Calculated properties

HSE06 run on TiCl3, sheet finished: calculated electronic band gap = 2.6 eV
PET-MAD-S 1.6 (machine-learned potential) run on monoclinic MgZn₃O₄ [Cm], shear strain of +5.4% between the [010] and [100] directions finished: strain energy Es = 4.436 meV atom⁻¹, shear stress component = 2.244 GPa
PBE run on orthorhombic Ta₂S₅ [Pbam] finished: average electron effective mass = 0.40 m₀
PBEsol run on GeTi3O8 [C2] finished: mean bond length between the Ti site and its 4 nearest neighbours = 1.800 Å